An O atom (bonded to 1 Ga and 2 Zn; 3.41 Å from the defect) at interstitial H (charge +1; as a hydroxyl; nearest metals Zn at 2.3 Å, Ga at 2.5 Å, Zn at 2.6 Å, Ga at 2.7 Å and Zn at 3.4 Å) in non-crystalline InGaZnO4 was studied in HSE06 on r2SCAN geometries (remark: such values missed their lab check; a learned potential made the glass), where its ¹⁷O C_Q equals 5.30 MHz.